DFT results

crystal  space group  system  method  remark  result
dissociative electron ionisation of an isolated TaF3(NH2) molecule into TaF2(NH2)⁺, atomic fluorine and 2 outgoing electrons  -  -  PBE0-D3(BJ)//ωB97X-D3(BJ)  not checked against measurements  thermochemical threshold energy at 0 K 12.80 eV
orthorhombic Ni1 Si1  Pmmn  in the setting with a < b  RPBE  not checked against measurements  squared Drude plasma energy (along a) 24.4 eV²; squared Drude plasma energy (along b) 22.7 eV²; squared Drude plasma energy (along c) 28.7 eV²